Calculated properties

We ran DFT (PBEsol) on CoTiSi(010) surface (space group Pnma) (7.3-Å-thick slab) and found that its work function is 4.57 eV.